First-principles data

Compound; Symmetry; System; Functional; Remark; Result
Na2RhSnO6; P21/c; -; r²SCAN; -; bulk modulus K 136 GPa
NiAl2Cl8; C2/c; -; r²SCAN+U+rVV10; the magnetic order is undecided; net spin moment 0.00 μB/atom
OsSb₂O₇; Cc, #9; -; r²SCAN+rVV10; -; "largest atom-resolved magnetic moment 0.81 μB; μ0M 0.00 T; absolute value of the spin polarization at EF 0.00 %; energy change from FM to the most stable non-FM ordering -103 meV per magnetic atom"
LiBe₂BO₄; Pmn2₁, #31; -; diffusion Monte Carlo on cohesion (with LDA's fixed nodes, against r²SCAN); -; change in cohesive energy on going from DFT to diffusion QMC -0.07 eV atom⁻¹
CaAgBi; F-43m, #216; -; r²SCAN+rVV10; -; net spin moment 0.00 μB/atom
ZnFeOCl₃; P2₁, #4; -; r²SCAN+U+rVV10; -; "largest atom-resolved magnetic moment 3.74 μB; μ0M 0.00 T; energy change from FM to the most stable non-FM ordering -194 meV per magnetic atom"
Al₂VO₄; I-42d, #122; gap: HSE06, wavelength: 589, thickness: 500; r²SCAN; -; theoretical Kane parameter Ep for the transition across the lowest direct bandgap 0.01 eV
Sc₂Ga₃N₅; P3m1, #156; spin-restricted; r²SCAN; -; heat of formation -1.20 eV atom⁻¹
ScGaO; P-3, #147; -; r²SCAN; -; "calculated density 5.12 g/cm^3; E_compound − E_competing phases 83 meV/atom; E_coh 5.52 eV atom⁻¹; electronic density of states at the Fermi level N(EF) 0.13 per eV per atom"
Mn₂Pd₃S₆; P-3m1, #164; -; r²SCAN; -; heat of formation -0.60 eV atom⁻¹
YVSi; P4/nmm, #129; -; r²SCAN; -; "calculated density 4.89 g/cm^3; E_compound − E_competing phases 42 meV/atom; E_coh 5.12 eV atom⁻¹; electronic density of states at the Fermi level N(EF) 0.41 per eV per atom"
mackinawite (FeS); -; (001) surface plane; r²SCAN; -; surface energy 0.05 J/m2
MgVSi₂O₆; C2/c, #15; -; r²SCAN+U; -; net spin moment 0.00 μB/atom
NaScGeS₄; C2/m, #12; gap: G0W0, wavelength: 589, thickness: 500; r²SCAN with independent particles and G0W0's gap, at 589 nm; -; "n at 589 nm (for ħω < direct Eg) 2.25; birefringence at 589 nm (if below the direct band gap) 0.212"
CrFeGe; P4/nmm, #129; -; r²SCAN; -; net spin moment 0.00 μB/atom
YPdF₇; P2₁, #4; -; r²SCAN; -; average volume per atom 13.8 Å³/atom
NbAsS₅; P-1, #2; -; r²SCAN+rVV10; -; "calculated density 3.43 g/cm^3; E_compound − E_competing phases 46 meV/atom; E_coh 4.17 eV atom⁻¹"
PtAu2ZrO5; Pm; -; r²SCAN; -; heat of formation -1.39 eV atom⁻¹
Ba₆Ni₃Sc₂IrO₁₈; R-3m, #166; -; r²SCAN+U; -; energy change from FM to the most stable non-FM ordering -36 meV per magnetic atom
Na₂Mn₂GeO₅; Pnma, #62; -; HSE06; -; theoretical E_gap 1.83 eV
Li₃SrCuTe₃; R3m, #160; -; r²SCAN+rVV10; -; "calculated density 4.63 g/cm^3; E_compound − E_competing phases 41 meV/atom; E_coh 3.45 eV atom⁻¹"
Al₂MoO₅; C2/m, #12; -; r²SCAN; -; heat of formation -2.79 eV atom⁻¹
NbCr₄C₃; R-3m, #166; -; r²SCAN; -; "calculated density 6.28 g/cm^3; E_compound − E_competing phases 65 meV/atom; E_coh 5.50 eV atom⁻¹; electronic density of states at the Fermi level N(EF) 0.35 per eV per atom"
BiAl₂O₅; P2₁, #4; -; r²SCAN+rVV10; -; theoretical minimum direct band gap 0.64 eV